At the PBEsol ΔSCF on HSE06 geometries level, a Si atom (bonded to 3 O at 1.61 to 1.63 Å and 1 Si at 2.35 Å; 1.3 Å from the defect's centre; 4.8 Å into the amorphous SiO2 from the interface) at an O vacancy (charge 0; 4.4 Å into the amorphous SiO2 from the interface) in a stack of SiO2 on 4H-SiC(11-20) (remark: atoms' shifts narrowly missed their lab check; one small model of the interface; the frozen core made Si's shifts 12% too large in test molecules; includes this model's interface dipole) shows a ΔBE(Si 2p) vs. the interior average of defect-free 4H-SiC of 1.85 eV, a Si 2p binding energy shift due to initial-state effects, relative to the line averaged over the 4H-SiC interior before the defect is introduced of 0.61 eV and a final-state shift ΔE_final(Si 2p) vs. the mean line inside defect-free 4H-SiC of 1.24 eV.